Computed values

formula  system  method  remark  result
amorphous SiO2 with 4.1 OH per nm²  band of the rock of CH3 bonded to N (mixed with the symmetric N-C stretch of CH3 bonded to N; Si-N stretch of N bonded to two C and Si; the 5th highest in wavenumber of 6 such; one mode per cell) at the reacting site after the step O-H* + SiMe2(NMe2)2 → O-SiMe(NMe2)2* + CH4, 1.5 nm² cell  rev-vdW-DF2  not checked against measurements; one small patch, and a learned potential made the glass; the product may have lower forms  IR band intensity per simulation cell (electric field along the surface normal) 9.5 km/mol
bare silicon (001) surface with a 2×1 reconstruction  band of the Si-Si stretch of Si bonded to two Cl and two Si (mixed with the symmetric Si-Cl stretch of Cl bonded to Si; the higher in wavenumber of 2 such; one mode per cell) at the reacting site after the step SiCl2(g) → SiCl2* (at the two atoms of one dimer (bare Si and bare Si)), cell area 2.4 nm²  r2SCAN+rVV10  not checked against measurements; this method's intensities are noisy on Si and Ge, and weak ones by twofold or more; the product may have lower forms  IR band intensity per simulation cell (electric field along the surface normal) 69 km/mol
a-HfO2 terminated by OH at an areal density of 6.7 nm⁻²  band of the O-H stretch of OH bonded to Hf (one mode per cell), cell area 1.2 nm²  DFT (PBEsol)  not checked against measurements; one small patch, and a learned potential made the glass; rough, from few k-points  IIR per cell (in-plane, x + y) 8.6 km/mol
NH2/NH-terminated β-Si3N4(0001) (6.0 NH2 nm⁻², 6.0 NH nm⁻²)  band of the bend of NH bonded to two Si (the lower in wavenumber of 2 such; one mode per cell) at the reacting site before the step N-H* + Hf(NMe2)4 → N-Hf(NMe2)3* + HNMe2, cell area 1.5 nm²  r2SCAN+rVV10  not checked against measurements  IR band intensity per simulation cell (electric field along the surface normal) 1.1 km/mol